Calculations on Ba4Nb2O9 (P63/m) with G0W0 from r2SCAN yield a calculated fundamental band gap from G₀W₀ of 5.66 eV.

Calculations on NiGa7Mo8O32 (Fmm2) with r2SCAN+U yield a K0 of 215 GPa.